Au3CuIn(001) slab in P21/c, 16.6 Å film / HSE06 (remark: doubtful: it includes the strain energy of another functional's geometry) / surface energy γ: 0.94 J/m^2
YScO4(010) slab in Cm, 5.3 Å film / r2SCAN / surface energy γ: 1.47 J/m^2
Ba2AuCuAs2(11-20) slab in P-6m2, 6.6 Å film / r²SCAN+D3(BJ)-ATM+SOC (remark: doubtful: it includes the strain energy of another functional's geometry) / surface energy γ: 0.86 J/m^2
Sr2Sb(100) slab in I4/mmm, 4.9 Å film / WC (remark: doubtful: it includes the strain energy of another functional's geometry) / surface energy γ: 0.59 J/m^2
Rb2PdH4(100) slab in I4/mmm, 9.0 Å film / r²SCAN+rVV10 (remark: doubtful: it includes the strain energy of another functional's geometry) / surface energy γ: 0.29 J/m^2
orthorhombic YFeO3(001) slab in Pnma, 7.7 Å film / r2SCAN (remark: doubtful) / surface energy γ: 1.37 J/m^2
Co6GaAl5(010) slab in Cmmm, 18.0 Å film / OFR2 (remark: doubtful: it includes the strain energy of another functional's geometry) / surface energy γ: 2.31 J/m^2
CuPtSb(110) slab in F-43m, 8.6 Å film / HSEsol (remark: doubtful: it includes the strain energy of another functional's geometry) / surface energy γ: 1.06 J/m^2
ordered Hf0.5Zr0.5As0.5P0.5(11-20) slab in P-3m1, 9.2 Å film / PBEsol / surface energy γ: 1.91 J/m^2
TaSn2 in P6222, (0001) surface, 9.8 Å film / HSE06 (remark: doubtful: it includes the strain energy of another functional's geometry) / surface energy γ: 1.43 J/m^2
CdPo(110) slab in F-43m, 14.2 Å film / PET-MAD-S 1.6 (machine-learned potential) / surface energy γ: 0.28 J/m^2
Ba2Ag3In6 in P-62m, (10-10) surface, 7.4 Å film / PBEsol / surface energy γ: 0.70 J/m^2
ScRhAs(001) slab in Pnma, 15.0 Å film / vdW-DF-C09 (remark: doubtful: it includes the strain energy of another functional's geometry) / surface energy γ: 2.11 J/m^2
Mg5Rh4Ga2(001) slab in P-1, 7.5 Å film / r²SCAN+D3(BJ)-ATM+SOC (remark: doubtful: it includes the strain energy of another functional's geometry) / surface energy γ: 1.88 J/m^2
CsAsF4(100) slab in C2, 19.0 Å film / PBEsol / surface energy γ: 0.08 J/m^2
Y2Cu6Al in P-3m1, (11-20) surface, 10.7 Å film / r²SCAN+SOC (remark: doubtful: it includes the strain energy of another functional's geometry) / surface energy γ: 1.49 J/m^2
Ca2MgO3(11-20) slab in P-3m1, 9.7 Å film / sX-LDA (remark: doubtful: it includes the strain energy of another functional's geometry) / surface energy γ: 1.72 J/m^2
Na2TlPS4 in I-42m, (100) surface, 10.6 Å film / PBEsol / surface energy γ: 0.27 J/m^2
Zr2BTe(11-20) slab in P63/mmc, 9.0 Å film / HSE06 (remark: doubtful: it includes the strain energy of another functional's geometry) / surface energy γ: 1.82 J/m^2
K5H3F2(010) slab in C2/m, 7.7 Å film / PBEsol+D3 / surface energy γ: 0.49 J/m^2
Nb2MnPd in P4/mmm, (110) surface, 6.1 Å film / HSE06 (remark: doubtful: it includes the strain energy of another functional's geometry) / surface energy γ: 2.27 J/m^2
NbV2C2(11-20) slab in R-3m, 10.5 Å film / HSE06 (remark: doubtful: it includes the strain energy of another functional's geometry) / surface energy γ: 3.39 J/m^2
SrAu6Ge(11-20) slab in R-3m, 10.3 Å film / MS1 (remark: doubtful: it includes the strain energy of another functional's geometry) / surface energy γ: 0.84 J/m^2
Hg(10-11) slab in P63/mmc, 10.0 Å film / HISS (remark: doubtful: it includes the strain energy of another functional's geometry) / surface energy γ: 0.17 J/m^2
BeGeAs2 in I-42d, (110) surface, 11.4 Å film / MACE-MPA-0 (machine-learned potential) / surface energy γ: 0.69 J/m^2
Pb4SnSe4Te(010) slab in Cm, 4.3 Å film / HSE12s (remark: doubtful: it includes the strain energy of another functional's geometry) / surface energy γ: 0.17 J/m^2
SrAu2Ga2Sn(11-20) slab in P-3m1, 6.8 Å film / r²SCAN+SOC (remark: doubtful: it includes the strain energy of another functional's geometry) / surface energy γ: 0.67 J/m^2
C40 TaSi2(11-20) slab, 7.9 Å film / HSEsol (remark: doubtful: it includes the strain energy of another functional's geometry) / surface energy γ: 2.64 J/m^2
Mo3GeSi5(110) slab in Imm2, 12.2 Å film / LDA (remark: doubtful: it includes the strain energy of another functional's geometry) / surface energy γ: 2.73 J/m^2
MnFe3Co3(11-20) slab in R3m, 6.1 Å film / PBEsol (remark: doubtful) / surface energy γ: 3.03 J/m^2
Ti4AgAl5(110) slab in P4/mmm, 6.0 Å film / EAM (force field) / surface energy γ: 1.09 J/m^2
alpha-CsReO4 in I41/amd, (001) surface, 7.3 Å film / SevenNet-0 (machine-learned potential) / surface energy γ: 0.13 J/m^2